Simulation summary

When a near-interface O vacancy with added NH, for a-HfO2 on a-InGa3Zn2O8 (0.7 Å from interface 1 on the amorphous InGa3Zn2O8 side) is calculated with HSE06 (remark: one site in one model; the glass itself may hold the carrier; the passivant doesn't stay bonded at the defect; includes a wider rearrangement of the stack; this method missed its lab check), the +5/0 CTL referenced to the VBM of amorphous InGa3Zn2O8 is 2.31 eV.